{"formula": "r-BN", "xc": "LDA (VWN)", "hole effective mass mh* harmonically averaged over directions [m₀]": 0.903}
{"formula": "Lu2TaNbO8", "sg": "P2", "xc": "PBEsol", "hole effective mass mh* harmonically averaged over directions [m₀]": 2.132}
{"formula": "1T-HfS2", "sg": "P-3m1", "case": "freestanding sheet, 1-layer-thick film", "xc": "r²SCAN", "hole effective mass mh* harmonically averaged over directions [m₀]": 0.268}
{"formula": "Mg2Zn3CdSSe5", "sg": "P3m1", "xc": "PBEsol", "hole effective mass mh* harmonically averaged over directions [m₀]": 0.416}